KV₆Si₈O₂₄ (space group C2/m, monoclinic), neutral oxygen vacancy (Vac_O), O-rich growth conditions by DFT (r2SCAN) -> defect formation energy 5.28 eV
Zr2GeO6 (space group I41/a), neutral O vacancy, O-rich by DFT (r2SCAN) -> defect formation energy 4.30 eV
Ag₃In₄O₈ (space group R-3m, rhombohedral), neutral oxygen vacancy (VO), O-rich growth conditions by DFT (r2SCAN) -> defect formation energy 1.07 eV
Sr₂CoScPO₃ (space group P4/nmm, tetragonal), neutral oxygen vacancy (VO), O-rich growth conditions by DFT (r2SCAN) -> defect formation energy 6.04 eV
SrCa₂B₁₂O₂₁ (space group Pm, monoclinic), neutral calcium vacancy (VCa), Ca-rich growth conditions by DFT (r2SCAN) -> defect formation energy 11.21 eV
Ti₄CuAu₃ (space group P4/nmm, tetragonal), neutral copper vacancy (VCu), Cu-rich growth conditions by DFT (r2SCAN) -> defect formation energy 1.25 eV
BiBO3 (space group P21/c), neutral O vacancy, O-rich by DFT (r2SCAN) -> defect formation energy 4.85 eV
Ba₃Si₂Te₂ (space group P2/c, monoclinic), neutral tellurium vacancy (VTe), Te-rich growth conditions by r2SCAN+rVV10 -> defect formation energy 4.41 eV